{"compound": "RuP3(001)", "space_group": "P-1", "system": "film thickness 18.1 Å", "method": "PBEsol", "specific surface energy [J/m^2]": 1.95}
{"compound": "NiTi(010)", "space_group": "Pnma", "system": "film thickness 8.1 Å", "method": "HSEsol", "remark": "doubtful: it includes the strain energy of another functional's geometry", "specific surface energy [J/m^2]": 2.60}
{"compound": "MnSb2(111)", "space_group": "Pa-3", "system": "film thickness 11.2 Å", "method": "CHGNet 0.3.0 (machine-learned potential)", "specific surface energy [J/m^2]": 0.38}
{"compound": "Cu7Al6(10-11)", "space_group": "R-3m", "system": "film thickness 12.4 Å", "method": "HSE06", "remark": "doubtful: it includes the strain energy of another functional's geometry", "specific surface energy [J/m^2]": 1.16}
{"compound": "V4Rh", "space_group": "C2/m", "system": "(010) surface, 6.2 Å film", "method": "HSE06", "remark": "doubtful: it includes the strain energy of another functional's geometry", "specific surface energy [J/m^2]": 2.93}
{"compound": "TaSn2(0001)", "space_group": "P6_222", "system": "film thickness 12.3 Å", "method": "PBEsol", "specific surface energy [J/m^2]": 1.42}
{"compound": "VWGe4", "space_group": "C2/m", "system": "(110) surface, 6.1 Å film", "method": "r²SCAN", "specific surface energy [J/m^2]": 1.64}
{"compound": "ordered Mg0.25Zn0.75S(010)", "space_group": "Cm", "system": "film thickness 9.6 Å", "method": "r²SCAN", "specific surface energy [J/m^2]": 0.52}